Within r²SCAN, CuCd₂InS₄ (Fmm2, no. 42) is found to have a median energy of the optical transitions of 5.331 eV.